Calculated properties

1. surface reaction of acac ligands with adsorbed HCOOH to adsorbed Hacac and HCOO on Mo(321), Hacac: acetylacetone (enol), acac: acetylacetonate: RPBE//rev-vdW-DF2 (remark: the barrier may be too low, as DFT didn't follow the whole path) activation barrier from the separately adsorbed reactants 1.74 eV